First-principles data

| Compound | Space group | System | expt. | Theory | Remark | Result |
|---|---|---|---|---|---|---|
| CoPdPt7 | Fmm2 | - | - | GGA-PBEsol | - | theoretical density 19.42 g/cc; average nearest-neighbor distance 2.693 Å; a-axis lattice constant 3.862 Å; lattice constant b 11.65 Å; unit-cell parameter c 11.64 Å; average distance d_avg from Pt to the 12 nearest atoms 2.746 Å |
| (0 0 1)-oriented orthorhombic AuCaSr2 surface | Pnma | film thickness 10.7 Å | - | MS-PBEl | - | calculated Eg 0.00 eV |
| La2O7Sn2 pyrochlore | - | Sc_{Sn} defect, 1 of 8 replaced | - | r²SCAN | - | a-axis lattice constant 10.73 Å; mean distance between the dopant and its 6 nearest neighbours 2.125 Å; change in average atomic volume 0.133 % |
| Fe3Ge | Pm-3m | Sc substituting for Fe, 1 in 24 | - | HSE06 | doubtful | substitution energy -0.13 eV |
| langasite-type Ga5La3O14Sn | - | - | band gap 4.6 eV (langasite family) | r²SCAN | - | calculated largest energy gap near the Fermi level 4.118 eV; calculated energy gap between occupied and unoccupied states 4.118 eV |
| rhombohedral CdMg2O6Te | R3 | V_{Cd} (q = 0) defect, 40-atom simulation cell | - | HSE06 | - | calculated largest energy gap near the Fermi level 2.540 eV; calculated energy gap between occupied and unoccupied states 0.191 eV; M_tot per cell 2 Bohr magnetons; highest spin magnetic moment among all atomic sites 0.442 Bohr magnetons |
| monoclinic BrF2HgRb | P2_1/m | - | - | HSE06 | - | calculated Eg 3.85 eV |
| RbAu2PSe4 | I222 | - | - | GAM | doubtful: it includes the strain energy of another functional's geometry | enthalpy of formation -0.36 eV per atom |
| cubic FeH6Mg2 | Fm-3m | - | - | PBEsol0 | - | calculated largest energy gap near the Fermi level 4.901 eV; calculated energy gap between occupied and unoccupied states 4.901 eV |
| hexagonal CRhV2 | P6_3/mmc | - | - | r²SCAN | - | atomic volume 11.4 Å³/atom |
| hexagonal GeSb4Te7 | P-3m1 | Zr substituting for Sb (site 2 of 2), 1 in 16 | GeSb4Te7 (amorphous): optical gap 0.5 eV (film, optical transmission) | r²SCAN+rVV10 | - | calculated largest energy gap near the Fermi level 0.450 eV; calculated energy gap between occupied and unoccupied states 0.000 eV |
| orthorhombic CrISe | Pmmn | 2D form, 3 ML | - | r²SCAN+rVV10 | - | average nearest-neighbor distance 2.592 Å; height difference Δz between the highest and lowest atoms 23.42 Å; average spacing between neighboring layers 8.697 Å |
| CoGaGe | - | (110) film, about 10 Å thick (on the ordered crystal's own axes), with Ni for the outermost Co | - | AM05 | - | calculated Eg 0.00 eV |
| monoclinic CdMgTe2 | Cm | - | - | HSE06 | - | enthalpy of formation -0.82 eV per atom |
| monoclinic Al7GaSb8 | Cm | - | - | HSE06 | - | calculated largest energy gap near the Fermi level 1.642 eV; calculated energy gap between occupied and unoccupied states 1.642 eV |
| (1 0 0)-oriented orthorhombic AsGa3NSb surface | Imm2 | film thickness 7.5 Å | - | HSE06 | - | WF 4.50 eV |